Calculated properties

DFT (r2SCAN) run on P at the Σ11 (113)[1-10] symmetric tilt grain boundary in fcc Rh, interstitial site, solute coverage 1.19 atoms/nm² finished: shortest P-Rh contact = 2.19 Å, Bader partial charge on the P solute = 0.29 e, extra boundary-normal displacement of the grains compared with the clean boundary (positive = expansion) = 0.10 Å